{"formula": "copper (Cu)", "sg": "Fm-3m", "case": "Ni impurity", "xc": "optB86b-vdW on r²SCAN geometries", "remark": "the same calculation in r2SCAN missed its lab check on differences between solutes", "equilibrium activation energy for diffusion by the vacancy mechanism, relative to its most stable site [eV]": 2.20}
{"formula": "hafnium (Hf)", "sg": "P6_3/mmc", "case": "Co impurity", "xc": "PBEsol on r²SCAN geometries", "remark": "the same calculation in r2SCAN missed its lab check on differences between solutes; this route is in doubt", "equilibrium activation energy for diffusion by the vacancy mechanism, relative to its most stable site [eV]": 3.04}
{"formula": "iridium (Ir)", "sg": "Fm-3m", "case": "Al impurity", "xc": "PBEsol on r²SCAN geometries", "remark": "the same calculation in r2SCAN missed its lab check on differences between solutes", "equilibrium activation energy for diffusion by the vacancy mechanism, relative to its most stable site [eV]": 4.44}
{"formula": "osmium (Os)", "sg": "P6_3/mmc", "case": "Ru impurity", "xc": "RPBE on r²SCAN geometries", "remark": "the same calculation in r2SCAN missed its lab check on differences between solutes", "equilibrium activation energy for diffusion by the vacancy mechanism, relative to its most stable site [eV]": 6.04}
{"formula": "rhodium (Rh)", "sg": "Fm-3m", "case": "Ni impurity", "xc": "DFT-r2SCAN", "remark": "this method missed its lab check on differences between solutes", "equilibrium activation energy for diffusion by the vacancy mechanism, relative to its most stable site [eV]": 3.46}
{"formula": "molybdenum (Mo)", "sg": "Im-3m", "case": "Ag impurity", "xc": "PBEsol on r²SCAN geometries", "remark": "the same calculation in r2SCAN missed its lab check on differences between solutes", "equilibrium activation energy for diffusion by the vacancy mechanism, relative to its most stable site [eV]": 3.73}
{"formula": "Ti", "sg": "P63/mmc", "case": "dissolved Si", "xc": "RPBE on r²SCAN geometries", "remark": "the same calculation in r2SCAN missed its lab check on differences between solutes", "equilibrium activation energy for diffusion by the vacancy mechanism, relative to its most stable site [eV]": 3.06}
{"formula": "tungsten (W)", "sg": "Im-3m", "case": "Ru impurity", "xc": "RPBE on r²SCAN geometries", "remark": "the same calculation in r2SCAN missed its lab check on differences between solutes", "equilibrium activation energy for diffusion by the vacancy mechanism, relative to its most stable site [eV]": 4.35}